Calculated properties

r2SCAN on r2SCAN+rVV10 geometries gives an O atom (bonded to H and C, and to Hf of the surface) of intact adsorbed EtOH on a-HfO2 (6.7 OH/nm²) (coverage 0.84 per nm²) (remark: one small patch, and a learned potential made the glass) a ground-state q_Bader(O) of -1.20 e, a final-state Bader charge of O, including the core-hole charge of -0.81 e and a core-hole-induced increase in the adsorbate's Bader electron count (overestimates CT) of 0.16.